First-principles data

Q: What does GGA-PBEsol give for CHf2O6 (C222)?
A: The atomic volume is 17 Å3/atom.

Q: What does Stillinger-Weber (force field) give for ordered Hg₀.₁₂₅Zn₀.₈₇₅Se₀.₅S₀.₅ (Pm, No. 6) (+2% equibiaxial strain in (001))?
A: The atomic volume is 23 Å3/atom.